HSE06 ΔSCF on r²SCAN geometries predicts that an O atom (neighbours In at 2.10 Å (which has 5 O), In at 2.17 Å (5 O), In at 2.27 Å (5 O), In at 2.39 Å (6 O); 2.72 Å from the defect) at an O vacancy (charge 0; the missing O was bonded to 4 In; nearest metals In at 2.0 Å, In at 2.0 Å, In at 2.4 Å, In at 2.7 Å and In at 4.0 Å) in amorphous In₂O₃ (remark: not checked against measurements; a learned potential made the glass; it may ionize in a larger cell) has a core-level O 1s binding-energy shift (relative to its element's mean in the defect-free film) of 0.28 eV.